DFT-PBEsol gives cubic CaLaGa4 (space group #216) a Poisson's ratio from the Hill-averaged bulk and shear moduli of 0.278, a polycrystalline longitudinal sound velocity of 4.206 km/s, a vt (polycrystal) of 2.334 km/s and a Debye temperature from elastic wave velocities of 283.0 K.
r2SCAN+SOC gives tetragonal MgHfPtZn (space group #131) a density of states N(E) averaged over approximately EF ± 0.4 eV of 0.400 states/eV per atom.